H transfer to the surface (SiH3Cl* → SiH2Cl* + H*) on the Si-terminated (112) slab of tetragonal MoSi2 with a preadsorbed F layer of 16.9 atoms nm⁻², supercell area of 1.24 nm² by r²SCAN+rVV10//rev-vdW-DF2 (remark: the same calculation in rev-vdW-DF2 missed its lab check on clean surfaces' barriers; the surface itself rearranges; the layer has a lower arrangement that the search missed; the layer rearranges into a higher form than its reference, and a lower one may exist; may include a further rebuilding of the surface) => activation energy from the adsorbed reactant 1.66 eV
first transition state (TS1) in the aqueous reaction of H2O with Ge(SiH3)(OH)2-SiH3 (SiGe model cluster, Ge-Si bond cleavage), 2 further explicit waters, in pure water, direct path with no adduct; at this point: Ge-O forms and Ge-Si breaks by B3LYP-D4/C-PCM => Ge–Si(leaving group) distance 3.397 Å, modulus of the imaginary frequency ω_i 82 1/cm, length of the forming Ge–O bond 1.906 Å, angle of the bond being formed to the leaving-group bond 88 deg
wurtzite AlN with P on 4.17% of the anion sites, stress-free, Al48P2N46 cell, lowest unconstrained path found for polarization reversal in 48 formula units by r²SCAN+rVV10 => transition-state volume per cation 21.77 Å³, axial ratio c/a at the transition state 1.610, calculated band-gap energy (at the transition state) 3.86 eV
reaction 3 Al(CH3CH(CH2)CH3)3(g) + 1/2 [Cu(Me-amd)]2(g) → CuAl2(s) + Al(CH3CH(CH2)CH3)2(Me-amd)(g) + 7 CH3C(CH2)CH3(g) + 7/2 H2(g), Me-amd: N,N'-dimethylacetamidinate by CCSD(T) with measured sublimation enthalpies and rev-vdW-DF2's formation energy of the solid => reaction enthalpy at 298 K 2.27 eV
gaseous Ni(vtms)(CO)3, name: tricarbonyl(vinyltrimethylsilane)nickel by ωB97M-V//ωB97X-D3(BJ) => Ni 3d weight in the hole orbital created by vertical ionization 76 %, C 2p weight in the hole orbital created by vertical ionization 9 %, C 2s weight in the hole orbital created by vertical ionization 6 %, O 2p weight in the hole orbital created by vertical ionization 4 %, proportion of the orbital vacated on vertical ionisation lying outside the occupied shells of the free atoms 5 %, rms radius of the orbital vacated by ionization without geometry relaxation 1.2 Å
Si2N2O/Si(001) stack, Si atom (bonded to 1 H at 1.47 Å, 1 O at 1.66 Å and 2 N at 1.70 to 1.71 Å; 2.1 Å from the defect's centre; 3.5 Å into the amorphous Si2N2O from the interface) at an N vacancy (charge 0; spin moment 1 μB; 2.7 Å into the amorphous Si2N2O from the interface) in a stack by PBEsol ΔSCF on HSE06 geometries (remark: atoms' shifts narrowly missed their lab check; one small model of the interface; the mean of any spin-split line; atoms move off their sites; the frozen core made Si's shifts 12% too large in test molecules; includes this model's interface dipole) => Si 2p core-level binding-energy shift ΔE_B from the average peak position inside the pristine silicon 2.24 eV
zinc-blende GaAs, W_i, total magnetization (μB): 1 for q = +1, 0 for q = 0 by HSE06 hybrid DFT (remark: such energies were too low in their lab check) => vertical PL energy, conduction band electron captured by the defect at q = +1 0.24 eV, vertical defect-to-conduction-band transition energy, initial charge 0 0.59 eV, E_em for hole capture at q = 0 (vertical, if radiative) 0.76 eV, E_abs for hole photoemission to the valence band from q = +1 (vertical) 1.11 eV
N adatom on Mo(110) precovered with 1.7 C6H6 per nm², supercell area of 1.75 nm² by RPBE//rev-vdW-DF2 (remark: the same calculation in rev-vdW-DF2 missed its lab check on clean surfaces) => formation energy w.r.t. NH3(g) + H2(g) -0.54 eV
CH3NCH2 adsorbed on Si-terminated Mo3Si(110) precovered with 11.8 Si per nm², 1.35 nm² cell by RPBE//rev-vdW-DF2 (remark: the same calculation in rev-vdW-DF2 missed its lab check on clean surfaces) => adsorbate binding energy (negative = attractive) -1.03 eV, shift in adsorption energy vs. the clean surface (positive if weaker) -0.34 eV
amorphous InGaZnO_x (In/Ga/Zn molar ratio 1/4/1), O atom (neighbours Ga at 1.91 Å (which has 5 O), Ga at 2.02 Å (4 O), In at 2.32 Å (6 O), In at 2.35 Å (6 O); 1.75 Å from the defect) at an O vacancy (charge +2; the missing O was bonded to 3 Ga; nearest metals Ga at 1.6 Å, Ga at 2.3 Å, Ga at 3.0 Å, Ga at 3.2 Å and Ga at 3.3 Å), broadened by 1 eV, energy scale aligned to the experimental peak of ZnO by r²SCAN with half a core hole (remark: not checked against measurements; a learned potential made the glass; includes a lasting rearrangement of the glass) => O K-edge XAS peak cross-section (1st of 4 peaks) 1.26 Mb, σ_peak (O K-edge, 2nd of 4 peaks) 0.80 Mb, oxygen K-edge X-ray absorption cross section at peak 3 of 4 0.79 Mb, O K-edge absorption cross section at the 4th of 4 peaks 0.52 Mb
zinc-blende BP (F-43m), Cr_i, electrically neutral by HSE06 (partly with r²SCAN force constants) + T-matrix (remark: not checked against measurements; from a small supercell, whose images affect the defect strongly) => frequency of the lowest phonon-scattering resonance, sharp or broad, determined from scattering phase shifts 7.5 THz
β-Si3N4(0001) slab covered with 6.0 F/nm² and 6.0 NH/nm², etch step H(g) → H (on the site's own Si), with the surface's N-Si parted (the first reaction of H• near the Si-N back bond (to *NH) of (*N)2(*NH)SiF), cell area 1.50 nm² by RPBE//r²SCAN+rVV10 (remark: r2SCAN+rVV10 missed its lab check on barriers; a lower path may exist; another bond may react more easily; semilocal DFT tends to lower or remove radicals' barriers; the saddle may be that of another motion) => E_a (from the adsorbed state) 1.01 eV, transition-state energy relative to the separated reactants 1.14 eV, reverse activation barrier 0.14 eV, overall energy barrier (largest rise from any state to a later one) 1.14 eV